{"formula": "monoclinic Sn2Fe2Ag4Se7S", "sg": "#6", "case": "at 2 GPa", "xc": "HSE06 hybrid DFT", "magnetic moment [μB/atom]": 0.00}
{"formula": "monoclinic TiCsSe2", "sg": "#15", "case": "under biaxial strain of -3% in the (100) plane, other dimensions fixed", "xc": "HSE06 hybrid DFT", "magnetic moment [μB/atom]": 0.25}
{"formula": "tetragonal RuCoCe2Si2", "sg": "#115", "xc": "DFT (PBEsol)", "magnetic moment [μB/atom]": 0.23}
{"formula": "Fe6PtPdNi2", "sg": "P4mm", "case": "-4.5% biaxial strain in the (001) plane, other dimensions held", "xc": "r2SCAN meta-GGA", "magnetic moment [μB/atom]": 1.86}